Calculated properties

| Compound | Space group | System | Method | Remark | Result |
|---|---|---|---|---|---|
| the reactant complex of the gas-phase protolysis Ga(CH3)2F + HF → Ga(CH3)F2 + CH4 | - | singlet | r2SCAN-D4//ωB97X-D3(BJ) | not checked against measurements | enthalpy at 298 K relative to the separated reactants -55.7 kJ/mol |
| Ge₄SeS₃ | P1̄, triclinic | hafnium incorporated on the germanium sublattice (Hf(Ge)), an ordered alloy, on the 2i site with 3 S neighbours at a mean 2.44 Å | r2SCAN+rVV10 with HSE06 band edges | such peaks were too low in GaN | emission peak if radiative (hole capture at charge +1) 0.62 eV |
| gas-phase dissociation AsH(NEt2)2⁺ → AsH(NEt2)⁺ + NEt2 | - | - | ωB97M-V//ωB97X-D3(BJ) | not checked against measurements | dissociation energy at 0 K 1.68 eV |
| β-Ga2O3 | C2/m | Mo on Ga's site, tetrahedral Ga site, charge +1, 2 unpaired electrons, no free-carrier scattering, 1e20 defects/cm³ | r2SCAN + T-matrix and Boltzmann transport | this method missed its lab check on dopants that give free carriers; the defect's scattering is probably a little low; leaves out scattering by the defect's spin or reorientation | mean phonon-defect scattering rate from the force-constant change alone (1.5 THz) 35 ns⁻¹; mean phonon-defect scattering rate from the force-constant change alone (2 THz) 150 ns⁻¹; mean phonon-defect scattering rate from the force-constant change alone (3 THz) 81 ns⁻¹; mean phonon-defect scattering rate from the force-constant change alone (4 THz) 50 ns⁻¹; mean phonon-defect scattering rate from the force-constant change alone (6 THz) 43 ns⁻¹ |
| a-Ga-Zn-O (cation ratio Ga:Zn = 2:1) | - | O atom (bonded to 3 Ga; 2.95 Å from the defect) at an O vacancy with one H 4.1 Å away (charge -1; as H on metal; the missing O was bonded to 2 Ga and 1 Zn; the metals nearest to the vacant site are Zn at 1.3 Å, Ga at 1.4 Å, Ga at 2.5 Å, Ga at 3.3 Å and Ga at 3.7 Å) | r2SCAN | such values missed their lab check; a learned potential made the glass; metals trap two of the electrons; includes a lasting rearrangement of the glass | quadrupole coupling C_Q of ¹⁷O 4.83 MHz; field-gradient asymmetry η 0.72 |
| AlN | - | oxygen incorporated on the nitrogen sublattice neighboring yttrium incorporated on the aluminum sublattice (O(N)–Y(Al)), charge 0, spin 1/2, about C1 symmetry, nucleus: Al with 4 N at 1.85 to 1.90 Å, 5.37 Å from the atom with the most spin | DD-PBE0 on HSE06 geometries | this charge is never the stable one; the isotropic part lacks core polarization | isotropic ²⁷Al hyperfine coupling a 14.2 MHz; axial ²⁷Al hyperfine coupling b (A∥ = a + 2b) 0.74 MHz |
| Cd-doped AlSb (F-43m, 6.25% of Al sites substituted, 1.1×10²¹ cm⁻³) | - | periodic array of neutral dopants, at the undoped r2SCAN+rVV10 lattice, no spin-orbit coupling | LAK on r2SCAN geometries | the same calculation in HSE06 missed its lab check | optical effective mass of the holes 0.457 m_e; unscreened plasma energy 1.80 eV |
| monoclinic HfO₂ | - | zirconium incorporated on the hafnium sublattice neighboring an interstitial copper atom (Zr(Hf)–Cuᵢ), charge 0, spin 1/2, about C1 symmetry, nucleus: Cu with 3 O at 1.95 to 2.19 Å, 1 Zr at 2.55 Å and 3 Hf at 2.63 to 2.74 Å, part of the defect, 2.55 Å from the atom with the most spin | r2SCAN on HSE06 geometries | not checked against measurements; this charge is never the stable one | quadrupole coupling eQVzz/h of ⁶³Cu -39.8 MHz |
| monoclinic ZrO₂ | P2₁/c, monoclinic | scandium incorporated on the zirconium sublattice neighboring an oxygen vacancy (Sc(Zr)–V(O)), in its lowest form at each charge | r2SCAN | the supercell may bias an open shell's anisotropy; not checked against measurements | slope of the formation energy with tensile biaxial strain in the (001) plane (charge 0) 28 meV/%; slope of the formation energy with tensile strain under uniaxial stress along [100] (charge 0) -8 meV/% |
| silicon-rich hydrogenated amorphous silicon nitride (SiN:H) with 13% H (modelled as Si52N56H16) | - | reaction Si-N + HBr → Si-Br + H-N of one molecule with one Si-N bond, at one 1.73 Å bond picked as typical, with the attacked Si bonded to 1 H and 3 N, and the leaving N to 1 H and 2 Si at angles of 107° and 149° to the bond | r2SCAN+rVV10 | this method missed its lab check on reaction energies; the glass is a bond-switching model; the molecule falls apart with no barrier; the attacked bond doesn't fully break | reaction energy (from the free gas and the empty glass, negative if favourable) -0.08 eV |
| V_N–2H complex near the Si₃N₄/Si(001) interface | - | 0.3 Å into the amorphous Si3N4 from interface 1 | HSE06 | one site in one model; a metastable level; the passivant doesn't stay bonded at the defect; a nearby site is lower; a lower state of another sort isn't counted; includes a wider rearrangement of the stack; this method missed its lab check | transition level above valence band of Si (0/-1) 0.12 eV |
| surface step TiCl₄* + H* → TiCl₃* + HCl* on the Si-terminated (111) surface of C54 TiSi₂ with 17.6 pre-adsorbed H per nm² | - | 1.36 nm² cell | rev-vdW-DF2 | this method missed its lab check on clean surfaces' barriers; the layer has a lower arrangement that the search missed; the barrier may be too high, as the path starts above the reactants' lowest state; the surface itself rearranges; the layer rearranges into a higher form than its reference, and a lower one may exist; the search may have missed a lower arrangement of the layer; may include a further rebuilding of the surface; it binds differently on the clean surface | energy of the transition state less that on the clean surface, both relative to the gas 1.04 eV |
| Ti2CN | I41/amd | B trapped at a vacancy of N, B next to 6 Ti, one C atom moved from its own site to a site of N, including the vacancy's formation, B taken from B2H6 with release of H2, removed N referred to the pure element | r2SCAN | not checked against measurements | solution energy (without zero-point energy) 3.04 eV; solution energy (with zero-point energy) 2.72 eV |
| amorphous GeSe2 | - | reaction Se-Se + HCl → Se-Cl + H-Se of one molecule with one Se-Se bond, at one 2.35 Å bond picked as typical, with the attacked Se bonded to 1 Se and 1 Ge, and the leaving Se to 1 Se and 1 Ge at an angle of 96° to the bond | r2SCAN on r2SCAN+rVV10 geometries | the same calculation in r2SCAN+rVV10 missed its lab check on reaction energies; a learned potential made the glass; the attacked bond doesn't fully break | reaction energy (from the free gas and the empty glass, negative if favourable) 0.70 eV |
| HfZrO4 | Pc | Al on Zr's site next to C on O's site, polar orthorhombic phase, Hf and Zr in alternate (001) planes, charge 0, spin 1/2, on the O site with 1 Hf and 2 Zr at a mean 2.11 Å, about C1 symmetry, nucleus: O with 1 Zr at 2.03 Å and 2 Hf at 2.04 to 2.12 Å, 3.07 Å from the atom with the most spin | HSE06 | - | isotropic ¹⁷O hyperfine coupling a -10.0 MHz; axial ¹⁷O hyperfine coupling b (A∥ = a + 2b) -1.83 MHz; net spin on the atom (in its Voronoi cell) 0.016 electrons; net s spin on the atom (in its PAW sphere) 0.001 electrons; net p spin on the atom (in its PAW sphere) 0.008 electrons |
| vapor-phase ligand metathesis of WO₂Cl₂ with SiF₄ giving WO₂ClF and SiClF₃ | - | - | CCSD(T)//ωB97X-D3(BJ) | not checked against measurements; its basis overbinds saddles with such heavy atoms, so the barrier is probably too low | activation enthalpy at 298 K (from separated reactants, singlet path) 109.6 kJ/mol |
| β-Si3N4(0001) with 6.0 NH2 and 6.0 NH per nm² | - | O atom (in a molecule with no bond to the surface; bonded to C and Si; one of 4 alike) of intact adsorbed Si(OEt)4, coverage 0.67 per nm² | r2SCAN on r2SCAN+rVV10 geometries | - | Bader charge of O (ground state) -1.40 e; Bader charge of O (with the core hole, counting its charge) -0.78 e; adsorbate's gain of Bader electrons with the core hole (which overstates the charge transfer) 0.05; range of the initial-state O 1s shifts over the like atoms (highest less lowest) 0.21 eV |
| N on O's site with added H near the interface of amorphous Al2O3 on amorphous In3GaZn2O8 | - | 0.1 Å into the amorphous In3GaZn2O8 from interface 1 | HSE06 | one site in one model; the passivant doesn't stay bonded at the defect; this method missed its lab check | isotropic N-14 hyperfine coupling of the atom with the most spin (charge state +3) 33.2 MHz |
| α-cristobalite SiO2(101) with 4.9 single silanols per nm² | - | Ga atom (in C4H10GaO3; bonded to 2 C, and to O of the surface) of the adsorbed product of the step O-GaEt2* + O3 → O-GaEt(CH2CH2-OOOH)* (earlier: GaEt3 binds at O-H and loses Et as C2H6), coverage 0.61 per nm² | PBEsol ΔSCF on r2SCAN+rVV10 geometries | its lab check passed, but had no case like this; its calibration, in a metal, may not carry over; the product may have lower forms | core-level Ga 2p3/2 binding energy (from the vacuum level of the adsorbate-free surface, calibrated to one measured line) 1122.71 eV |
| amorphous phase of In-Ga-Zn-O with 2:3:1 cation stoichiometry | - | O atom (bonded to 1 In and 2 Ga; 3.84 Å from the defect) at an O vacancy (charge 0; the missing O was bonded to 3 In; nearest metals In at 1.4 Å, In at 2.1 Å, In at 2.2 Å, Ga at 3.1 Å and Zn at 3.3 Å) | r2SCAN | such values missed their lab check; a learned potential made the glass; the sign means little, as η is near 1 | quadrupole coupling C_Q of ¹⁷O 5.33 MHz; field-gradient asymmetry η 0.99 |
| RuO4 adsorbed on chlorinated rutile TiO2(110), with 2.6 terminal Cl and 2.6 bridging Cl per nm² | - | coverage 0.87 per nm², intact | r2SCAN+rVV10 | - | shortest bond from adsorbate O to surface Ti 2.28 Å; largest change in Ru-O bond length on adsorption 0.024 Å |
| polar o-Hf₀.₅Zr₀.₅O₂ co-doped on the cation sublattice with Ba (6.25%) and W (6.25%) | - | stress-free, one quasi-random Hf14Zr14Ba2W2O64 cell | r2SCAN+rVV10 | not checked against measurements | mean optical permittivity 4.96 |
| corundum (Al₂O₃) | - | fluorine incorporated on the oxygen sublattice neighboring an oxygen vacancy (F(O)–V(O)), net spin 0 μB at charge +1 and 1 μB at charge 0, in a metastable form at charge +1 | DD-r2SCAN | - | mass-weighted displacement ΔQ between the charge states (+1/0) 2.95 amu^½ Å; largest displacement of an atom between the charge states (+1/0) 0.43 Å |
| hydrolytic cleavage of the silicon–oxygen bond of the SiO₂ model compound SiF₃-OSi(OSiH₃)₃ facilitated by aqueous H₃PO₄ | - | 3 further explicit waters, etchant at 1 mol/L, associative path | ωB97M-V/SMD//B3LYP-D4 | this method missed its lab check; a structure keeps a stray imaginary mode | electronic energy of the third intermediate relative to the separated reactants (adduct) -40.5 kJ/mol |